compound & space group & case & functional & result \\
\hline
PZT 50/50 & Pmm2, #25 & - & DFT (PBE) & longest Pb bond length in the first coordination shell 2.623 Å \\
SnPbGeSi & Pmm2, #25 & -1.5% biaxial strain in the (001) plane & DFT (PBEsol) & longest Pb bond length in the first coordination shell 2.699 Å; strain along the (001) plane normal 1.451 % \\